| Formula | Space group | Case | Theory | Ground-state Bader charge of As [e] | Δq$_{Bader}$(As) relative to the pristine bulk [e] |
|---|---|---|---|---|---|
| zinc-blende GaAs | F-43m | Mg on Ga's site next to a vacancy of Ga, charge -2, atom: As with 3 Ga at 2.41 to 2.43 Å, 2.3 Å from the defect | r²SCAN | -0.57 | 0.10 |